## Cl1 Pd12 Se15 (Pm)
DFT (r2SCAN) results
density of states within about 0.4 eV of the Fermi level: 0.513 states/eV per atom

## Al6 Ir1 Ni4 Pt1 (P1), substitutional Hg on the Al site (site 4 of 6), 1 in 18
hybrid DFT (HSE06) results
density of states within about 0.4 eV of the Fermi level: 0.259 states/eV per atom

## BaHf4S8 (R-3m), neutral Hf vacancy (site 2 of 2), 26-atom cell
hybrid DFT (HSE06) results
density of states within about 0.4 eV of the Fermi level: 0.311 states/eV per atom

## C15 HfFe2 (Fd-3m), substitutional Ta on the Hf site, 25% Ta
r2SCAN+SOC results
density of states within about 0.4 eV of the Fermi level: 0.569 states/eV per atom
net spin moment of the cell: 14.91 μB
largest spin moment on one atom: 2.378 μB
largest orbital moment on one atom, in size: 0.049 μB